Simulation summary

## (001)-oriented tetragonal Sc4BBi2 surface (I4/mmm), 15.0 Å film
HSE06 results
computed band gap: 0.00 eV

## monoclinic MgZn3Si2O8 (C2), neutral vacancy on the Zn sublattice (V_Zn) (site 1 of 2), 28-atom cell, from the pure elements
SCAN+rVV10 results
remark: doubtful: it includes the strain energy of another functional's geometry
defect formation energy: 7.11 eV

## orthorhombic RuNi2Cu2Al5 (Amm2)
r²SCAN results
density of states within about 0.4 eV of the Fermi level: 0.286 states/eV per atom
shear modulus (Hill average): 80.25 GPa
Young's modulus (Hill average): 207.9 GPa
Poisson's ratio (Hill average): 0.295
longitudinal speed of sound in a polycrystal: 6.578 km/s
transverse speed of sound in a polycrystal: 3.545 km/s

## hexagonal LaPt2Zn3 (P6/mmm), Ni at the Zn position (Ni_Zn), 1 in 18
PBEsol results
remark: doubtful
substitution energy: 0.25 eV

## monoclinic Al6P5Sb (C2)
BEEF-vdW results
remark: doubtful
hole mass (harmonic mean over directions): 0.348 m_e

## tetragonal La2PdCu3As4 (P-4m2), neutral Cu-on-La antisite defect (Cu_La), 30-atom cell
HISS results
density of states within about 0.4 eV of the Fermi level: 0.267 states/eV per atom

## TaPt2Ni (Pmmn), (100) surface, 8.8 Å film
r²SCAN results
density of states within about 0.2 eV of the Fermi level: 0.595 states/eV per atom

## tetragonal HgAl2S4 (I-4), Ge at the Al position (Ge_Al) (site 2 of 2), 1 in 16
MACE-MPA-0+D3(BJ) (machine-learned potential) results
substitution energy: 2.28 eV

## rhombohedral CaMgSc4O8 (R3m), Ti at the Sc position (Ti_Sc) (4-fold site), 1 in 16
r²SCAN+rVV10 results
net spin moment of the cell: 1 μB
largest spin moment on one atom: 0.641 μB

## (111)-oriented cubic Ti3In surface (Pm-3m), 9.5 Å film
r²SCAN results
work function: 4.36 eV

## La2RhSe (R-3m), (11-20) surface, 8.2 Å film
HSE06 results
remark: doubtful: it includes the strain energy of another functional's geometry
surface energy: 0.91 J/m²

## La3Rh2PtSn3 (P-62m), (10-10) surface, 19.4 Å film
vdW-DF2 results
work function: 3.20 eV